Computed values

We ran r²SCAN+rVV10 on Cu2CdI4 (I-42m, no. 121) and found that its ρ_calc is 5.53 g cm⁻³, its ΔE vs. competing phases is 29 meV per atom and its crystal binding energy relative to isolated atoms is 2.59 eV/atom.

When α-NaHg is calculated with r2SCAN meta-GGA, the ρ_calc is 7.41 g cm⁻³, the ΔE vs. competing phases is -22 meV per atom, the crystal binding energy relative to isolated atoms is 1.04 eV/atom and the density of states at the Fermi level is 0.36 per eV per atom.

We ran DFT (PBE) on UMo8 (R-3, no. 148) and found that its ρ_calc is 11.49 g cm⁻³, its ΔE vs. competing phases is 51 meV per atom, its crystal binding energy relative to isolated atoms is 6.26 eV/atom and its density of states at the Fermi level is 0.71 per eV per atom.

When NaAg(NO2)2 (sodium silver nitrite) (Cm, no. 8) is calculated with r2SCAN meta-GGA, the ρ_calc is 3.46 g cm⁻³ and the ΔE vs. competing phases is 148 meV per atom. In experiments on NaAg(NO2)2 (II, Fdd2), the density is 3.26 g/cm³ (298 K).